LAK on r²SCAN geometries gives a Ga atom (with a share of the trapped electrons; neighbours O at 1.84, 1.86 and 1.89 Å; nearest metal In at 2.67 Å; 4.7 Å from the defect) at interstitial H (charge -1; as a hydroxyl; nearest metals Ga at 2.4 Å, In at 2.5 Å, Ga at 3.0 Å, In at 3.3 Å and Ga at 3.3 Å) in amorphous indium gallium zinc oxide with an atomic ratio of In:Ga:Zn = 1:2:1 (remark: such values missed their lab check; a learned potential made the glass; metals trap two of the electrons, and in HSE06 such forms are almost never as stable as charge +1; includes a lasting rearrangement of the glass) a ⁷¹Ga NMR quadrupolar coupling parameter C_Q of -8.6 MHz and a quadrupolar asymmetry of 0.66.
HSE06 on r²SCAN geometries predicts that a Ga atom (bonded to 4 O; 3.18 Å from the defect) at interstitial H (charge -1; as a hydroxyl; nearest metals In at 2.6 Å, In at 2.7 Å, Ga at 2.9 Å, Ga at 3.0 Å and Ga at 3.2 Å) in amorphous In-Ga oxide (In:Ga = 1:2) (remark: such values missed their lab check; a learned potential made the glass; metals trap two of the electrons, and in HSE06 such forms are almost never as stable as charge +1; includes a lasting rearrangement of the glass) has a ⁷¹Ga NMR quadrupolar coupling parameter C_Q of 15.4 MHz.
r²SCAN predicts that a Ga atom (neighbours O at 1.85, 1.87 and 1.92 Å; H at 1.58 Å; nearest metal Zn at 2.81 Å; 1.58 Å from the defect) at an O vacancy holding one H (charge +1; as H on metal; the missing O was bonded to 2 Ga and 1 Zn; nearest metals Ga at 1.8 Å, Zn at 2.2 Å, Ga at 2.8 Å, Ga at 3.1 Å and Ga at 3.3 Å) in a-GaZnO (Ga:Zn = 2:1) (remark: such values missed their lab check; a learned potential made the glass) has a ⁷¹Ga NMR quadrupolar coupling parameter C_Q of 19.2 MHz and a quadrupolar asymmetry of 0.74.
r²SCAN predicts that a Ga atom (bonded to 4 O; 3.64 Å from the defect) at an O vacancy holding two H (charge +2; as one H on metal and a hydroxyl; the missing O was bonded to 3 Ga; nearest metals Ga at 2.0 Å, Ga at 2.2 Å, Ga at 2.6 Å, Ga at 3.2 Å and Ga at 3.4 Å) in a-InGaO (In:Ga = 1:5) (remark: such values missed their lab check; a learned potential made the glass) has a ⁷¹Ga NMR quadrupolar coupling parameter C_Q of 12.5 MHz and a quadrupolar asymmetry of 0.70.
HSE06 on r²SCAN geometries gives a Ga atom (neighbours O at 1.83, 1.86 and 1.89 Å; H at 1.56 Å; nearest metal Zn at 2.99 Å; 1.56 Å from the defect) at interstitial H (charge -1; as H on metal; nearest metals Ga at 1.6 Å, Ga at 2.5 Å, In at 2.7 Å, Ga at 2.9 Å and Ga at 3.4 Å) in amorphous indium gallium zinc oxide with an atomic ratio of In:Ga:Zn = 1:4:1 (remark: such values missed their lab check; a learned potential made the glass; usually not the lowest form at this charge) a ⁷¹Ga NMR quadrupolar coupling parameter C_Q of -21.1 MHz and a quadrupolar asymmetry of 0.79.
HSE06 on r²SCAN geometries gives a Ga atom (bonded to 4 O; 3.98 Å from the defect) at an O vacancy holding two H (charge +2; as one H on metal and a hydroxyl; the missing O was bonded to 2 In and 1 Ga; nearest metals Ga at 1.7 Å, In at 2.1 Å, Zn at 3.2 Å, In at 3.3 Å and Zn at 3.4 Å) in amorphous indium gallium zinc oxide with an atomic ratio of In:Ga:Zn = 5:1:6 (remark: such values missed their lab check; a learned potential made the glass) a ⁷¹Ga NMR quadrupolar coupling parameter C_Q of -13.3 MHz.
LAK on r²SCAN geometries gives a Ga atom (bonded to 4 O; 2.82 Å from the defect) at interstitial H (charge -1; as a hydroxyl; nearest metals Zn at 2.5 Å, In at 2.7 Å, Ga at 2.8 Å, In at 2.8 Å and In at 3.0 Å) in amorphous indium gallium zinc oxide with an atomic ratio of In:Ga:Zn = 1:3:2 (remark: such values missed their lab check; a learned potential made the glass; metals trap two of the electrons, and in HSE06 such forms are almost never as stable as charge +1; includes a lasting rearrangement of the glass; the sign means little, as η is near 1) a ⁷¹Ga NMR quadrupolar coupling parameter C_Q of -13.6 MHz.
HSE06 on r²SCAN geometries predicts that a Ga atom (bonded to 5 O; 3.76 Å from the defect) at interstitial H (charge -1; as a hydroxyl; nearest metals Ga at 2.5 Å, In at 2.7 Å, Zn at 3.0 Å, In at 3.4 Å and In at 3.5 Å) in amorphous InGaZnO4 (cooled at 270 K/ps) (remark: such values missed their lab check; a learned potential made the glass; it may ionize in a larger cell; metals trap two of the electrons, and in HSE06 such forms are almost never as stable as charge +1) has a ⁷¹Ga NMR quadrupolar coupling parameter C_Q of -7.7 MHz.
r²SCAN predicts that a Ga atom (bonded to 4 O at 1.81 to 1.91 Å) in amorphous In-Ga-Zn oxide (In:Ga:Zn = 2:1:2) (defect-free, quenched sample 1) (remark: such values missed their lab check; a learned potential made the glass) has a ⁷¹Ga NMR quadrupolar coupling parameter C_Q of -14.4 MHz and a quadrupolar asymmetry of 0.72.
LAK on r²SCAN geometries gives a Ga atom (bonded to 4 O; to 5 O without the defect; 2.27 Å from the defect) at an O vacancy (charge +2; the missing O was bonded to 1 Ga and 3 Zn; nearest metals Zn at 2.1 Å, Ga at 2.3 Å, Zn at 2.5 Å, Zn at 2.6 Å and Zn at 3.1 Å) in amorphous indium gallium zinc oxide with an atomic ratio of In:Ga:Zn = 1:3:6 (remark: such values missed their lab check; a learned potential made the glass; includes a lasting rearrangement of the glass) a ⁷¹Ga NMR quadrupolar coupling parameter C_Q of 13.1 MHz.
r²SCAN predicts that a Ga atom (bonded to 4 O; 3.65 Å from the defect) at an O vacancy holding one H (charge +1; as H on metal; the missing O was bonded to 3 In and 1 Ga; nearest metals In at 2.0 Å, Ga at 2.0 Å, In at 2.7 Å, In at 3.3 Å and Ga at 3.6 Å) in amorphous indium gallium zinc oxide with an atomic ratio of In:Ga:Zn = 2:1:1 (remark: such values missed their lab check; a learned potential made the glass) has a ⁷¹Ga NMR quadrupolar coupling parameter C_Q of 18.3 MHz and a quadrupolar asymmetry of 0.88.
LAK on r²SCAN geometries gives a Ga atom (bonded to 5 O; 3.97 Å from the defect) at an O vacancy holding two H (charge 0; as two H on metals; the missing O was bonded to 4 Ga; nearest metals Ga at 1.8 Å, Ga at 2.1 Å, Ga at 2.2 Å, Ga at 2.3 Å and Ga at 3.2 Å) in Ga2O3 (amorphous) (remark: such values missed their lab check; a learned potential made the glass) a ⁷¹Ga NMR quadrupolar coupling parameter C_Q of 14.8 MHz.
r²SCAN predicts that a Ga atom (bonded to 4 O; to 5 O without the defect; 2.16 Å from the defect) at an O vacancy holding two H (charge +2; as one H on metal and a hydroxyl; the missing O was bonded to 1 In and 2 Ga; nearest metals In at 2.0 Å, Ga at 2.2 Å, Ga at 2.2 Å, Ga at 3.2 Å and In at 3.3 Å) in a-InGaO (In:Ga = 1:1) (remark: such values missed their lab check; a learned potential made the glass; the structure isn't a minimum in HSE06) has a ⁷¹Ga NMR quadrupolar coupling parameter C_Q of 28.6 MHz and a quadrupolar asymmetry of 0.68.
LAK on r²SCAN geometries gives a Ga atom (bonded to 5 O; 2.88 Å from the defect) at interstitial H (charge -1; as a hydroxyl; nearest metals Ga at 2.3 Å, In at 2.7 Å, Ga at 2.9 Å, In at 2.9 Å and Ga at 2.9 Å) in amorphous indium gallium zinc oxide with an atomic ratio of In:Ga:Zn = 2:2:1 (remark: such values missed their lab check; a learned potential made the glass; metals trap two of the electrons, and in HSE06 such forms are almost never as stable as charge +1) a ⁷¹Ga NMR quadrupolar coupling parameter C_Q of -19.8 MHz.
LAK on r²SCAN geometries gives a Ga atom (bonded to 5 O; 3.90 Å from the defect) at interstitial H (charge -1; as H on metal; nearest metals Ga at 1.5 Å, Ga at 1.8 Å, Ga at 3.0 Å, Ga at 3.1 Å and Ga at 3.2 Å) in a-GaZnO (Ga:Zn = 5:1) (remark: such values missed their lab check; a learned potential made the glass; usually not the lowest form at this charge) a ⁷¹Ga NMR quadrupolar coupling parameter C_Q of 13.3 MHz.
HSE06 on r²SCAN geometries predicts that a Ga atom (bonded to 5 O; 2.79 Å from the defect) at interstitial H (charge -1; as H on metal; nearest metals In at 1.8 Å, In at 1.9 Å, Ga at 2.8 Å, Ga at 3.2 Å and In at 3.5 Å) in a-InGaO (In:Ga = 3:1) (remark: such values missed their lab check; a learned potential made the glass; usually not the lowest form at this charge) has a ⁷¹Ga NMR quadrupolar coupling parameter C_Q of -28.8 MHz.
HSE06 on r²SCAN geometries predicts that a Ga atom (bonded to 4 O; 3.26 Å from the defect) at an O vacancy holding two H (charge +2; as one H on metal and a hydroxyl; the missing O was bonded to 1 In, 1 Ga and 2 Zn; nearest metals Ga at 1.8 Å, Zn at 2.1 Å, In at 2.5 Å, Zn at 2.9 Å and Zn at 3.5 Å) in amorphous indium gallium zinc oxide with an atomic ratio of In:Ga:Zn = 4:2:3 (remark: such values missed their lab check; a learned potential made the glass) has a ⁷¹Ga NMR quadrupolar coupling parameter C_Q of 13.5 MHz.
HSE06 on r²SCAN geometries predicts that a Ga atom (bonded to 4 O; 3.95 Å from the defect) at interstitial H (charge -1; as a hydroxyl; nearest metals Zn at 2.5 Å, Ga at 2.5 Å, In at 2.7 Å, In at 2.8 Å and Ga at 3.0 Å) in amorphous indium gallium zinc oxide with an atomic ratio of In:Ga:Zn = 3:2:1 (remark: such values missed their lab check; a learned potential made the glass; metals trap two of the electrons, and in HSE06 such forms are almost never as stable as charge +1) has a ⁷¹Ga NMR quadrupolar coupling parameter C_Q of -9.1 MHz.
LAK on r²SCAN geometries predicts that a Ga atom (bonded to 4 O at 1.83 to 1.89 Å) (the lower in coupling of 2 such) in amorphous indium gallium zinc oxide with an atomic ratio of In:Ga:Zn = 3:1:2 (pristine, quenched model 5) (remark: such values missed their lab check; a learned potential made the glass) has a ⁷¹Ga NMR quadrupolar coupling parameter C_Q of 15.2 MHz.